* tetragonal Ru2Al3 [I4/mmm, no. 139], defect pair of a Ru vacancy and the C interstitial: RPBE (remark: not checked against measurements; a lower pair with a displaced host atom isn't counted; only metastable, as the same atoms are lower as a pair) ΔEf relative to the most stable C site (Ru-rich limit set by E_f = 0 for a native defect) 3.51 eV, ΔEf relative to the most stable C site (Al-rich limit set by E_f = 0 for a native defect) 0.77 eV, relative formation energy of C (most stable site = 0) at chemical potentials midway between the two limits 1.81 eV
* CuAl2 intermetallic [I4/mcm, tetragonal], random distribution of Cl on the Al sublattice, 2.9 per 100 lattice sites, or 4% of the Al sites, atoms at rest, averaged over directions: LDA + Kubo-Greenwood on PBEsol geometries (remark: many defects may have changed form on relaxing) residual (zero-temperature) resistivity 31.0 micro-ohm cm, concentration-normalised residual resistivity of the defects 11 μΩ cm per % of sites
* the aqueous oxidation of the Si-B bond of SiF3-BH3⁻ (a cluster model of boron-doped silicon) by peracetic acid, 3 further explicit waters, etchant at 1 mol/L, multistep oxidation: ωB97M-V/C-PCM//B3LYP-D4 (remark: this method missed its lab check) ΔG of the reactant complex vs. separated reactants (25 °C) 31.3 kJ/mol, Gibbs free energy change for forming the intermediate adduct from the separated reactants at 25 °C 104.1 kJ/mol, Gibbs free energy of TS2 (B–O bond formation, Si–B and O–O bond cleavage, H transfer) relative to the separated reactants at 25 °C 125.5 kJ/mol, relative free energy of the product complex (PC) at 25 °C, with the sum of the isolated reactants set to zero -425.8 kJ/mol
* heavily tellurium-doped AlP (F-43m, 1.5×10²¹ dopant atoms/cm³ on 6.25% of the phosphorus sites), periodic charge-neutral doping, pristine r2SCAN lattice constants, SOC not included: TASK on r2SCAN geometries (remark: not checked against measurements) EF − EC 0.492 eV
* trigonal V2N [P-31m, no. 162], Be diffusion by exchange with a vacancy, on the V sublattice, in a pair with one V vacancy: r2SCAN (remark: this method missed its lab check; a structure wasn't relaxed in its final electronic state) activation energy of diffusion at a fixed vacancy concentration 2.13 eV
* baddeleyite-type HfO2, defect pair of In incorporated on the Hf sublattice and C incorporated on the O sublattice, charge state 0, total spin 1/2, O site with CN = 3 (avg. O–Hf 2.08 Å), point group ≈ C1: HSE06 sum of C atomic spin populations 0.75 electrons, sum of Hf atomic spin populations 0.05 electrons, sum of In atomic spin populations 0.00 electrons, sum of O atomic spin populations 0.19 electrons
* Cu(001)/P4mm-PbZr0.5Ti0.5O3(001)/Cu(001) junction in short circuit, 16 cation planes thick, ending in (Zr,Ti)O2 below and PbO above, ordered alloy, fcc Cu strained to fit the film, single domain, polarized away from the top interface, planes counted from the interface that the polarization points away from: r2SCAN+rVV10 (remark: not checked against measurements; an interface reacted) cation ⟨q_Bader⟩ in cation layer 1 1.28 e, cation ⟨q_Bader⟩ in cation layer 2 2.44 e, cation ⟨q_Bader⟩ in cation layer 3 1.40 e, cation ⟨q_Bader⟩ in cation layer 4 2.47 e, cation ⟨q_Bader⟩ in cation layer 5 1.40 e, cation ⟨q_Bader⟩ in cation layer 6 2.46 e
* 4H-SiC, defect pair of interstitial C and Ga incorporated on the Si sublattice, 4H host, complex of charge -1 spanning the Si site (4 C atoms 1.88–1.89 Å away) and the C site (4 Si atoms 1.88–1.90 Å away): r2SCAN (remark: such values missed their lab check; the frozen core may make Si's shifts 10 to 20% too large) initial-state chemical shift of the silicon 2p binding energy, referenced to the perfect lattice, for the atom with the higher value of 2 distinct kinds lying 3.9 Å from the centre of the defect -0.33 eV
* m-ZrO2, defect pair of an O vacancy and Sr incorporated on the Zr sublattice, charge -1, spin 1/2, on the O site with 3 Zr at a mean 2.09 Å, about C1 symmetry, nucleus: O with 4 Zr at 2.17 to 2.30 Å, 2.18 Å from the atom with the most spin: r2SCAN on HSE06 geometries (remark: in a test radical the isotropic part was over 25% off the all-electron value) ¹⁷O isotropic hyperfine coupling constant -24.3 MHz, axial component of the ¹⁷O hyperfine tensor, (A∥ − A_iso)/2 -2.22 MHz
* a-InZnO (In:Zn = 1:2), O atom (neighbours Zn at 1.98 Å (which has 4 O), Zn at 2.00 Å (5 O), In at 2.21 Å (6 O), In at 2.36 Å (6 O)), melt-quench model no. 7, without defects: r2SCAN ΔSCF (remark: not checked against measurements; a learned potential made the glass) core-electron binding energy shift ΔCEBE of O 1s from the O mean in the defect-free film -0.05 eV
* aqueous conversion of [Ca(C5H7O2)(OH)(H2O)3] (distorted octahedral, singlet, ligand bound by 2 carbonyl O) to [Ca(C5H7O2)(OH)(H2O)2] (trigonal bipyramidal, singlet, ligand bound by 2 carbonyl O), balanced by liquid water; ligand, in any protonation state: acetylacetonate: LC-ωPBE-D3(BJ)/SMD//B3LYP-D4 with no outer waters (remark: not checked against measurements) standard-state Gibbs free energy change (25 °C) 14.7 kJ/mol
* a-GaZnO (Ga:Zn = 1:5), O atom (bonded to 1 Ga and 2 Zn; 3.50 Å from the defect) at an O vacancy (charge +2; the missing O was bonded to 1 Ga and 3 Zn; nearest metals Ga at 2.0 Å, Zn at 2.1 Å, Zn at 2.6 Å, Zn at 2.7 Å and Ga at 3.2 Å): HSE06 on r2SCAN geometries (remark: such values missed their lab check; a learned potential made the glass) ¹⁷O quadrupolar coupling constant C_Q 3.94 MHz